First-principles data

Y3N2S (space group P6_3/mmc, #194) by r2SCAN meta-GGA -> real permittivity ε′ at 633 nm -1.6, imaginary part of the relative permittivity at 633 nm 3.8
ordered Sr4As0.5P2.5 (space group I-4, #82) by r²SCAN+rVV10 -> real permittivity ε′ at 633 nm 5.1, imaginary part of the relative permittivity at 633 nm 0.25
La2IrAu (space group R-3m) by r2SCAN meta-GGA -> real permittivity ε′ at 633 nm -7.9, imaginary part of the relative permittivity at 633 nm 17
ScHf5Zr3 (space group P6_3/mcm, #193) by r2SCAN meta-GGA -> real permittivity ε′ at 633 nm 4.0, imaginary part of the relative permittivity at 633 nm 20